Simulation summary

With r²SCAN+U, we obtain for Li2AlMoO4 (space group P2/c) a V/N of 9 A^3/atom. With PBE, we obtain for Cs4PtI2 (space group Cmmm) a V/N of 67 A^3/atom. With r²SCAN+rVV10, we obtain for Zr2IBr3 (space group P-6m2) a V/N of 26 A^3/atom. With r2SCAN, we obtain for CuWO3F2 (space group Cc) a V/N of 13 A^3/atom. With r2SCAN, we obtain for SrMgTiO4 (space group Aem2) a V/N of 12 A^3/atom. Calculations on RbMnFeF6 (space group F-43m) with HSE06 yield a V/N of 15 A^3/atom. Calculations on AgCuIn2Se4 (space group I-4) with r²SCAN+rVV10 yield a V/N of 26 A^3/atom. Calculations on Cs5GdO4 (space group C2) with PBE yield a V/N of 30 A^3/atom. Calculations on Na3Nb3O6(BO3)2 (space group Pc) with r2SCAN yield a V/N of 12 A^3/atom. Calculations on Ru4B5P (space group P-6m2) with r2SCAN yield a V/N of 10 A^3/atom. Calculations on Na4SnSe4 (space group P-42_1c) with r2SCAN yield a V/N of 27 A^3/atom. Calculations on Si5N2Te2Cl10 (space group P1) with PBE+D3 yield a V/N of 29 A^3/atom.